First-principles data

amorphous oxide with a metal composition of In:Ga:Zn = 1:4:1, O atom (neighbours Ga at 1.85 Å (which has 4 O), Ga at 1.87 Å (4 O), In at 2.28 Å (6 O); 2.49 Å from the defect) at an O vacancy (charge 0; the missing O was bonded to 2 Ga and 1 Zn; nearest metals Ga at 1.6 Å, Zn at 1.7 Å, Ga at 2.2 Å, Ga at 2.6 Å and In at 3.3 Å) | r²SCAN with half a core hole (remark: such values missed their lab check; a learned potential made the glass) | chemical shift of the O K absorption edge onset vs. the same atom with the defect absent -0.37 eV | E_centroid(with defect) − E_centroid(without defect) for the same atom's O K-edge absorption -0.34 eV
melt-quenched amorphous InGaZnO4 (quench rate 270 K/ps), O atom (of a hydroxyl; neighbours Zn at 2.04 Å (which has 6 O), Zn at 2.06 Å (4 O), In at 2.24 Å (6 O); H at 0.975 Å; 0.98 Å from the defect) at interstitial H (charge +1; as a hydroxyl; nearest metals Zn at 2.4 Å, Zn at 2.5 Å, Ga at 2.6 Å, In at 2.8 Å and Zn at 2.8 Å) | LAK with a full core hole on r²SCAN geometries (remark: such values missed their lab check; a learned potential made the glass; includes a lasting rearrangement of the glass) | chemical shift of the O K absorption edge onset vs. the same atom with the defect absent 1.98 eV | E_centroid(with defect) − E_centroid(without defect) for the same atom's O K-edge absorption 0.88 eV